Computed values

| crystal | space group | functional | shear elastic modulus [GPa] | E [GPa] |
|---|---|---|---|---|
| Ag2Ta3S6 | P63/mmc | DFT-r2SCAN | 35 | 93 |
| Cs7MgTe5F23 | P-1 | r2SCAN+rVV10 | 8 | 21 |
| GeSi4H2Br | C2/m | r2SCAN+rVV10 | 18 | 43 |
| SrMo4Re2Se8 | P-1 | DFT-r2SCAN | 38 | 95 |
| Hf2SiAs3 | P-4m2 | DFT-r2SCAN | 62 | 160 |
| SrCdAs2 | Pnma | r2SCAN+rVV10 | 31 | 77 |
| NiCuBe2 | Fm-3m | DFT-r2SCAN | 84 | 217 |
| PdPtGe2 | P21/m | DFT-r2SCAN | 60 | 158 |
| Tl3Ga3SiSe8 | P-42c | r2SCAN+rVV10 | 15 | 39 |
| Na3Mg2SbO6 | C2/m | DFT-r2SCAN | 76 | 185 |
| Sr3Ga2O6 | I4/mmm | DFT-r2SCAN | 61 | 158 |
| Li2BeS2 | Ibam | DFT-r2SCAN | 26 | 65 |
| BaLa12Sn2TcO24 | R-3 | DFT-r2SCAN | 35 | 95 |
| Sr4AcAsSe4 | I4/mmm | r2SCAN+rVV10 | 33 | 81 |
| CsIn2Sb3 | Pm | r2SCAN+rVV10 | 13 | 34 |
| Y3Cu5 | Cmcm | DFT-r2SCAN | 19 | 53 |
| Ag3Al5S9 | P1 | r2SCAN+rVV10 | 21 | 55 |
| BaCd4Al12Se9S12 | Fmm2 | DFT-r2SCAN | 19 | 48 |
| Ba2CdAs2 | Cmc21 | DFT-r2SCAN | 22 | 56 |
| CsAgHfSe3 | P21/m | r2SCAN+rVV10 | 18 | 47 |
| SrNd2Ga2O7 | Cc | DFT-r2SCAN | 78.2 | 201 |
| SrCa2N2 | Ibca | r2SCAN+U | 30 | 79 |
| TiCoGe | Pnma | DFT-r2SCAN | 74 | 192 |
| Be2SnSiAs4 | C2 | r2SCAN+rVV10 | 54 | 132 |